tetragonal Au1 Rh2 Zr2 (P4/mbm, no. 127), (100) facet, t_film = 11.0 Å
functional: PET-OMAD-S (machine-learned potential)
remark: doubtful: the cells may differ in a second way, such as a distortion that only some of them made, so their differences needn't come from the stated change
surface energy: 1.89 J/m²